First-principles data

Formula  Space group  Case  Method  Remark  Result  experiment
ZnLi3Ni8Ge4  I4/mmm  -  MACE-MPA-0 (machine-learned potential)  -  mean atomic volume 12.0 Å^3/atom  -
SnCr2CoO6  R3  -  SevenNet-0 (machine-learned potential)  without LO-TO splitting  maximum zone-center phonon frequency (no LO-TO splitting) 607 cm^-1  -
FeNb2S6  Cm  +1.6% uniaxial strain along [010], other dimensions held  DFT-LDA  doubtful  hole effective mass (harmonic mean over directions) 1.869 m_e  -
InPd6V  P4/mmm  at p = 5 GPa  rVV10  -  electronic DOS in a window of about ±0.2 eV centered on the Fermi energy 0.581 states/eV per atom; spin polarisation in the vicinity of the Fermi level 43.74 %; highest spin moment of any atom 0.555 μB  -
Al3Se2S  C2/m  C2/m order  DFT-LDA  -  computed E_gap 0.00 eV  -
Pb3STe2  Immm  +3% biaxial strain in the (010) plane, other dimensions held  mTASK  -  hole effective mass (harmonic mean over directions) 0.166 m_e  -
Al5In2As6P  R3m  -  WC  doubtful: it includes the strain energy of another functional's geometry  ΔH_f -0.39 eV per atom  -
Ru2Sr3O7  I4/mmm  sheared by +3.6% between the [110] and [001] axes  DFT (PBEsol)  -  electronic DOS in a window of about ±0.4 eV centered on the Fermi energy 0.472 states/eV per atom; spin polarisation in the vicinity of the Fermi level -14.25 %; highest spin moment of any atom 0.995 μB; strain energy per atom 3.291 meV atom⁻¹; shear stress component 2.287 GPa  -
β-V2O5  P2_1/m  biaxial ε_∥ = +1%, (001) plane  vdW-DF-C09  doubtful  electron effective mass m* 1.03 m_e  -
SnHgCu2Se4  I-4  -  PBEsol+D3(BJ)  -  ΔH_f -0.13 eV per atom  -
Zr2La2O7 pyrochlore  -  -  RS-DDH  -  computed E_gap 6.20 eV  -
ordered Mg0.5Cd0.5  R-3m  -  DFT-LDA  -  ΔH_f -0.07 eV per atom  CdMg (Pmma): formation enthalpy -16.7 kJ/mol (298 K)